Simulation summary

According to DFT-r2SCAN, GaHfPt<sub>2</sub> (Fm-3m) has an orbital-resolved DOS at E<sub>F</sub> for Pt 5d (eV⁻¹ per Pt atom) of 0.33, an orbital-resolved DOS at E<sub>F</sub> for Hf 5d (eV⁻¹ per Hf atom) of 0.59, an orbital-resolved DOS at E<sub>F</sub> for Ga 4s (eV⁻¹ per Ga atom) of 0.062 and an orbital-resolved DOS at E<sub>F</sub> for Ga 4p (eV⁻¹ per Ga atom) of 0.34.

At the r2SCAN+rVV10 level, C24H20BRb (I-42m) shows a Rb 4p electron count per atom (filled states) of 6.0, a centroid of the occupied Rb 4p PDOS (E<sub>VBM</sub> = 0) of -9.46 eV, a B 2p electron count per atom (filled states) of 2.3, a centroid of the occupied B 2p PDOS (E<sub>VBM</sub> = 0) of -3.27 eV, a C 2p electron count per atom (filled states) of 3.2 and a centroid of the occupied C 2p PDOS (E<sub>VBM</sub> = 0) of -4.47 eV.